First-principles data

1. GeSi2O6 (C222), -1.6% biaxial strain in the (001) plane: GGA-PBEsol effective mass of electrons 0.54 m0
2. Xe (Im-3m), at 2 GPa: optB86b-vdW effective mass of electrons 0.32 m0
3. Li₃GaN₂ (Ia-3, no. 206): GGA-PBEsol effective mass of electrons 0.34 m0
4. C₄H₆N₄O₃S₂ (P-1, no. 2): LDA effective mass of electrons 3.10 m0
5. PbH₃BrClF (Pnma, no. 62), external pressure of 4 GPa: LDA effective mass of electrons 0.77 m0
6. C18H8N4O2 (C2/m), +1% uniaxial strain along [100]: r2SCAN+D3(BJ) (remark: doubtful) effective mass of electrons 1.45 m0
7. ordered YTa₀.₅Nb₀.₅O₄ (Pnc2, no. 30), external pressure of 12 GPa: GGA-PBEsol (remark: doubtful) effective mass of electrons 1.04 m0
8. SrCa₂Ga₄O₉ (R32, no. 155): r²SCAN effective mass of electrons 0.34 m0
9. ordered Si₀.₅Ge₀.₅O₂ (Cmmm, no. 65): GGA-PBEsol effective mass of electrons 0.34 m0
10. CdZrN2 (I41/amd): BEEF-vdW effective mass of electrons 0.20 m0
11. 2H-CuAlO₂ (P6₃/mmc, no. 194), ε_biax = +1.5% in the (10-10) plane: GGA-PBEsol effective mass of electrons 0.64 m0
12. beta-CuCNS (R3m, no. 160), uniaxial [11-20] strain of -0.8%: GGA-PBEsol (remark: doubtful) effective mass of electrons 1.38 m0
13. Ag₃ZrF₇ (R3m, no. 160): LDA effective mass of electrons 0.62 m0
14. HfSnPtSe₆ (R3, no. 146): LDA effective mass of electrons 1.07 m0
15. CdGe₃Se₂Te₂ (R3m, no. 160): mBEEF effective mass of electrons 0.17 m0
16. YAuOS (Cmme, no. 67), ε_biax = +2% in the (001) plane: r²SCAN effective mass of electrons 0.82 m0
17. ordered Mg₀.₂₅Zn₀.₇₅Se (P3m1, no. 156), keeping the MgZn₃S₄ lattice: GGA-PBEsol effective mass of electrons 0.13 m0
18. FeBiTe (P2₁/c, no. 14): WC (remark: doubtful: the gap is so narrow that the bands may be inverted) effective mass of electrons 0.82 m0
19. NaZnI₃ (C2/m, no. 12): vdW-DF effective mass of electrons 0.46 m0
20. Sc₃AlSe₃S₃ (R3, no. 146): GGA-PBEsol effective mass of electrons 0.84 m0
21. C₂F₃N (Cmc2₁, no. 36), external pressure of 3 GPa: r2SCAN+D3(BJ) effective mass of electrons 2.07 m0
22. C₁₈H₁₀Cl₂O₂S₂ (P-1, no. 2): rVV10 (remark: doubtful) effective mass of electrons 5.09 m0
23. YAlGaN₃ (Imm2, no. 44), keeping the YScGaN₃ lattice: r²SCAN effective mass of electrons 0.16 m0
24. Ti₃SnO₈ (P2, no. 3), uniaxial [100] strain of -0.75%: GGA-PBEsol effective mass of electrons 1.48 m0